## a-Hf2Si2O5N2, reaction Si-N + H2 → Si-H + H-N of one molecule with one Si-N bond, one site picked for a low product, d(Si–N) = 1.78 Å, CN(attacked Si) = 3 O + 1 N, CN(leaving N) = 3 Si, ∠Si–N–Si = 116° and 120° to this bond
PBE0-D3(BJ) on r2SCAN+rVV10 geometries results
remark: not checked against measurements; a learned potential made the glass; the search is unsure in glasses with a metal
energy of the pre-reaction complex relative to the gas-phase molecule and the bare glass: 0.26 eV